Computed values

Task: estimate the transition-state theory with Eckart tunneling on ωB97M-V//ωB97X-D3(BJ) result for the abstraction reaction CuI(g) + CH3(g) → Cu(g) + CH3I(g) (remark: not checked against measurements).
Answer: log10 of the ratio of reaction rate to collision rate at 100 °C in the high-pressure limit -8.7, log10 of the ratio of reaction rate to collision rate at 200 °C in the high-pressure limit -7.6, log10 of the ratio of reaction rate to collision rate at 300 °C in the high-pressure limit -7.0 and log10 of the ratio of reaction rate to collision rate at 400 °C in the high-pressure limit -6.5